Calculated properties

crystal, symmetry, functional, Vzz at the Ir nucleus [×10²¹ V/m²], iridium electric field gradient (EFG) asymmetry parameter, Ir quadrupolar coupling magnitude [MHz], highest zero-field quadrupole resonance frequency of the Ir nuclei [MHz]
cesium rubidium iridium chloride (CsRb2IrCl6), #59, r2SCAN+rVV10, 0.73, 0.03, 14.4, 7.19